{"formula": "InGaZnO4 in the amorphous state", "case": "O atom (bonded to 1 In and 2 Ga; 2.82 Å from the defect) at an O vacancy holding one H (charge -1; as H on metal; the missing O was bonded to 3 In and 1 Zn; nearest metals In at 2.1 Å, Zn at 2.3 Å, In at 2.5 Å, In at 2.8 Å and Ga at 3.0 Å)", "xc": "LAK on r2SCAN geometries", "remark": "such values missed their lab check; a learned potential made the glass; it may ionize in a larger cell; metals trap two of the electrons, and in HSE06 such forms are almost never as stable as charge +1; includes a lasting rearrangement of the glass", "quadrupole coupling C_Q of ¹⁷O [MHz]": 4.28}
{"formula": "amorphous Ga-Zn oxide (Ga:Zn = 1:2)", "case": "O atom (bonded to 1 Ga and 3 Zn; 2.40 Å from the defect) at an O vacancy (charge +2; the missing O was bonded to 2 Ga and 2 Zn; nearest metals Zn at 1.6 Å, Zn at 2.1 Å, Ga at 2.4 Å, Ga at 2.9 Å and Zn at 3.1 Å)", "xc": "DFT-r2SCAN", "remark": "such values missed their lab check; a learned potential made the glass; includes a lasting rearrangement of the glass", "quadrupole coupling C_Q of ¹⁷O [MHz]": -1.46, "field-gradient asymmetry η": 0.80}
{"formula": "Ga2O3 in the amorphous state", "case": "O atom (bonded to 3 Ga; 1.67 Å from the defect) at interstitial H (charge -1; as a hydroxyl; nearest metals Ga at 2.4 Å, Ga at 2.7 Å, Ga at 2.8 Å, Ga at 2.9 Å and Ga at 3.1 Å)", "xc": "HSE06 on r2SCAN geometries", "remark": "such values missed their lab check; a learned potential made the glass; metals trap two of the electrons, and in HSE06 such forms are almost never as stable as charge +1", "quadrupole coupling C_Q of ¹⁷O [MHz]": 4.73}
{"formula": "amorphous In-Ga-Zn oxide (In:Ga:Zn = 5:1:3)", "case": "O atom (bonded to 3 In and 1 Zn; 3.06 Å from the defect) at an O vacancy (charge 0; the missing O was bonded to 3 In; nearest metals In at 2.0 Å, Zn at 2.2 Å, In at 2.4 Å, In at 2.5 Å and In at 2.9 Å)", "xc": "DFT-r2SCAN", "remark": "such values missed their lab check; a learned potential made the glass; the structure isn't a minimum in HSE06; it may ionize in a larger cell", "quadrupole coupling C_Q of ¹⁷O [MHz]": 2.79, "field-gradient asymmetry η": 0.85}
{"formula": "amorphous indium gallium oxide with an atomic In:Ga ratio of 1:2", "case": "O atom (bonded to 1 In and 2 Ga at 1.83 to 2.09 Å), melt-quench model no. 1, without defects", "xc": "HSE06 on r2SCAN geometries", "remark": "such values missed their lab check; a learned potential made the glass", "quadrupole coupling C_Q of ¹⁷O [MHz]": 5.70}
{"formula": "amorphous In-Ga-Zn oxide (In:Ga:Zn = 2:3:1)", "case": "O atom (bonded to 1 In, 1 Ga and 1 Zn; 3.52 Å from the defect) at an O vacancy (charge 0; the missing O was bonded to 2 In, 1 Ga and 1 Zn; nearest metals Ga at 1.6 Å, In at 1.7 Å, Zn at 2.1 Å, In at 2.5 Å and In at 3.5 Å)", "xc": "DFT-r2SCAN", "remark": "such values missed their lab check; a learned potential made the glass", "quadrupole coupling C_Q of ¹⁷O [MHz]": 4.97, "field-gradient asymmetry η": 0.76}
{"formula": "amorphous In-Ga-Zn-O (In:Ga:Zn = 3:1:2)", "case": "O atom (bonded to 3 In; to 4 In without the defect; 3.44 Å from the defect) at interstitial H (charge -1; as a hydroxyl; nearest metals Zn at 2.5 Å, Ga at 2.6 Å, Zn at 2.6 Å, Zn at 2.6 Å and In at 2.7 Å)", "xc": "DFT-r2SCAN", "remark": "such values missed their lab check; a learned potential made the glass; it may ionize in a larger cell; metals trap two of the electrons, and in HSE06 such forms are almost never as stable as charge +1; includes a lasting rearrangement of the glass; the sign means little, as η is near 1", "quadrupole coupling C_Q of ¹⁷O [MHz]": 3.33, "field-gradient asymmetry η": 0.97}
{"formula": "amorphous In-Ga-Zn-O (In:Ga:Zn = 1:3:2)", "case": "O atom (bonded to 1 In, 1 Ga and 2 Zn; 3.68 Å from the defect) at an O vacancy holding two H (charge +2; as one H on metal and a hydroxyl; the missing O was bonded to 2 Ga and 1 Zn; nearest metals Ga at 1.7 Å, Zn at 1.9 Å, Ga at 2.5 Å, Ga at 3.1 Å and In at 3.5 Å)", "xc": "LAK on r2SCAN geometries", "remark": "such values missed their lab check; a learned potential made the glass", "quadrupole coupling C_Q of ¹⁷O [MHz]": -1.92}
{"formula": "amorphous In-Zn oxide (In:Zn = 1:2)", "case": "O atom (bonded to 1 In and 3 Zn; 3.58 Å from the defect) at interstitial H (charge +1; as a hydroxyl; nearest metals Zn at 2.5 Å, Zn at 2.6 Å, In at 2.6 Å, In at 2.6 Å and Zn at 2.8 Å)", "xc": "DFT-r2SCAN", "remark": "such values missed their lab check; a learned potential made the glass", "quadrupole coupling C_Q of ¹⁷O [MHz]": 1.90, "field-gradient asymmetry η": 0.08}
{"formula": "amorphous In-Ga-Zn-O (In:Ga:Zn = 4:2:3)", "case": "O atom (bonded to 1 In, 1 Ga and 2 Zn; 3.54 Å from the defect) at interstitial H (charge -1; as a hydroxyl; nearest metals Zn at 2.4 Å, Zn at 2.6 Å, Ga at 2.7 Å, In at 2.8 Å and In at 2.8 Å)", "xc": "LAK on r2SCAN geometries", "remark": "such values missed their lab check; a learned potential made the glass; metals trap two of the electrons, and in HSE06 such forms are almost never as stable as charge +1", "quadrupole coupling C_Q of ¹⁷O [MHz]": -2.61}
{"formula": "amorphous In-Ga-Zn-O (In:Ga:Zn = 2:1:2)", "case": "O atom (bonded to 3 In and 1 Zn; 2.59 Å from the defect) at an O vacancy holding two H (charge 0; as two H on metals; the missing O was bonded to 3 In and 1 Ga; nearest metals Ga at 1.9 Å, In at 2.3 Å, In at 2.6 Å, In at 2.6 Å and Ga at 3.3 Å)", "xc": "HSE06 on r2SCAN geometries", "remark": "such values missed their lab check; a learned potential made the glass", "quadrupole coupling C_Q of ¹⁷O [MHz]": -1.86}
{"formula": "amorphous In-Ga-Zn-O (In:Ga:Zn = 4:1:1)", "case": "O atom (bonded to 4 In at 2.13 to 2.28 Å) (the lower in coupling of 2 such), melt-quench model no. 2, without defects", "xc": "r2SCAN with semicore states", "remark": "such values missed their lab check; a learned potential made the glass", "quadrupole coupling C_Q of ¹⁷O [MHz]": -1.76}
{"formula": "amorphous indium zinc oxide with an atomic In:Zn ratio of 1:3", "case": "O atom (bonded to 1 In and 3 Zn; 3.58 Å from the defect) at interstitial H (charge +1; as a hydroxyl; nearest metals Zn at 2.4 Å, Zn at 2.4 Å, Zn at 2.4 Å, In at 2.5 Å and In at 2.7 Å)", "xc": "HSE06 on r2SCAN geometries", "remark": "such values missed their lab check; a learned potential made the glass; the sign means little, as η is near 1", "quadrupole coupling C_Q of ¹⁷O [MHz]": -2.56}
{"formula": "amorphous indium zinc oxide with an atomic In:Zn ratio of 1:1", "case": "O atom (bonded to 2 In and 2 Zn; 3.31 Å from the defect) at an O vacancy (charge +2; the missing O was bonded to 1 In and 3 Zn; nearest metals Zn at 2.0 Å, Zn at 2.2 Å, Zn at 2.5 Å, In at 2.6 Å and Zn at 3.4 Å)", "xc": "LAK on r2SCAN geometries", "remark": "such values missed their lab check; a learned potential made the glass", "quadrupole coupling C_Q of ¹⁷O [MHz]": -2.37}
{"formula": "amorphous gallium zinc oxide with an atomic Ga:Zn ratio of 1:5", "case": "O atom (bonded to 1 Ga and 2 Zn; 3.43 Å from the defect) at interstitial H (charge -1; as a hydroxyl; nearest metals Zn at 2.2 Å, Ga at 2.3 Å, Zn at 2.5 Å, Zn at 2.6 Å and Zn at 2.7 Å)", "xc": "HSE06 on r2SCAN geometries", "remark": "such values missed their lab check; a learned potential made the glass; metals trap two of the electrons, and in HSE06 such forms are almost never as stable as charge +1; includes a lasting rearrangement of the glass", "quadrupole coupling C_Q of ¹⁷O [MHz]": 4.26}
{"formula": "amorphous In-Ga-Zn-O (In:Ga:Zn = 5:1:6)", "case": "O atom (bonded to 3 In; to 2 In and 1 Zn without the defect; 2.71 Å from the defect) at interstitial H (charge -1; as H on metal; nearest metals Zn at 1.6 Å, In at 2.0 Å, Zn at 3.0 Å, Ga at 3.1 Å and Zn at 3.2 Å)", "xc": "LAK on r2SCAN geometries", "remark": "such values missed their lab check; a learned potential made the glass; usually not the lowest form at this charge", "quadrupole coupling C_Q of ¹⁷O [MHz]": 2.63}
{"formula": "amorphous In-Ga-Zn-O (In:Ga:Zn = 2:1:3)", "case": "O atom (bonded to 2 In and 2 Zn; 2.78 Å from the defect) at an O vacancy (charge 0; the missing O was bonded to 1 In and 2 Zn; nearest metals In at 1.2 Å, Zn at 2.3 Å, Zn at 2.4 Å, In at 3.0 Å and Zn at 3.1 Å)", "xc": "DFT-r2SCAN", "remark": "such values missed their lab check; a learned potential made the glass; includes a lasting rearrangement of the glass", "quadrupole coupling C_Q of ¹⁷O [MHz]": 3.12, "field-gradient asymmetry η": 0.66}
{"formula": "amorphous In-Ga oxide (In:Ga = 3:1)", "case": "O atom (neighbours In at 2.08 Å (which has 4 O), In at 2.09 Å (5 O), In at 2.63 Å (6 O); 3.28 Å from the defect) at an O vacancy (charge 0; the missing O was bonded to 3 In and 1 Ga; nearest metals In at 1.9 Å, In at 2.2 Å, In at 2.5 Å, Ga at 3.1 Å and Ga at 3.5 Å)", "xc": "DFT-r2SCAN", "remark": "such values missed their lab check; a learned potential made the glass; it may ionize in a larger cell; includes a lasting rearrangement of the glass", "quadrupole coupling C_Q of ¹⁷O [MHz]": 4.33, "field-gradient asymmetry η": 0.48}
{"formula": "amorphous In-Ga-Zn-O (In:Ga:Zn = 1:2:1)", "case": "O atom (bonded to 1 In, 2 Ga and 1 Zn; 2.53 Å from the defect) at interstitial H (charge +1; as a hydroxyl; nearest metals Ga at 2.4 Å, Ga at 2.4 Å, Zn at 2.4 Å, Ga at 2.7 Å and Zn at 2.8 Å)", "xc": "HSE06 on r2SCAN geometries", "remark": "such values missed their lab check; a learned potential made the glass; the sign means little, as η is near 1", "quadrupole coupling C_Q of ¹⁷O [MHz]": -2.80}
{"formula": "amorphous In-Ga-Zn oxide (In:Ga:Zn = 2:1:1)", "case": "O atom (bonded to 2 In and 1 Zn; 3.71 Å from the defect) at an O vacancy holding one H (charge -1; as H on metal; the missing O was bonded to 3 In and 1 Zn; nearest metals Zn at 1.8 Å, In at 2.2 Å, In at 2.7 Å, In at 2.8 Å and In at 3.4 Å)", "xc": "LAK on r2SCAN geometries", "remark": "such values missed their lab check; a learned potential made the glass; it may ionize in a larger cell; metals trap two of the electrons, and in HSE06 such forms are almost never as stable as charge +1", "quadrupole coupling C_Q of ¹⁷O [MHz]": -1.99}
{"formula": "amorphous In-Ga oxide (In:Ga = 2:1)", "case": "O atom (of a hydroxyl; neighbours In at 2.20 Å (which has 5 O), In at 2.23 Å (6 O), In at 2.25 Å (6 O); H at 1.012 Å; 1.01 Å from the defect) at an O vacancy holding two H (charge +2; as one H on metal and a hydroxyl; the missing O was bonded to 4 In; nearest metals In at 2.1 Å, In at 2.2 Å, In at 2.3 Å, In at 2.6 Å and In at 3.6 Å)", "xc": "LAK on r2SCAN geometries", "remark": "such values missed their lab check; a learned potential made the glass; the sign means little, as η is near 1", "quadrupole coupling C_Q of ¹⁷O [MHz]": -3.69, "field-gradient asymmetry η": 0.80}
{"formula": "amorphous gallium zinc oxide with an atomic Ga:Zn ratio of 1:1", "case": "O atom (bonded to 3 Ga; 3.68 Å from the defect) at an O vacancy holding two H (charge +2; as one H on metal and a hydroxyl; the missing O was bonded to 2 Ga and 2 Zn; nearest metals Ga at 1.8 Å, Zn at 2.6 Å, Zn at 2.9 Å, Ga at 3.0 Å and Zn at 3.1 Å)", "xc": "LAK on r2SCAN geometries", "remark": "such values missed their lab check; a learned potential made the glass", "quadrupole coupling C_Q of ¹⁷O [MHz]": 5.10}
{"formula": "amorphous Ga-Zn oxide (Ga:Zn = 5:1)", "case": "O atom (bonded to 3 Ga at 1.86 to 1.93 Å) (the highest in coupling of 3 such), defect-free, quenched sample 1", "xc": "HSE06 on r2SCAN geometries", "remark": "such values missed their lab check; a learned potential made the glass", "quadrupole coupling C_Q of ¹⁷O [MHz]": 6.85}
{"formula": "amorphous indium gallium oxide with an atomic In:Ga ratio of 1:1", "case": "O atom (bonded to 4 In; 3.83 Å from the defect) at an O vacancy holding one H (charge -1; as H on metal; the missing O was bonded to 2 In and 1 Ga; nearest metals In at 1.8 Å, In at 2.1 Å, Ga at 2.1 Å, In at 3.7 Å and Ga at 3.7 Å)", "xc": "HSE06 on r2SCAN geometries", "remark": "such values missed their lab check; a learned potential made the glass; metals trap two of the electrons, and in HSE06 such forms are almost never as stable as charge +1", "quadrupole coupling C_Q of ¹⁷O [MHz]": -2.92}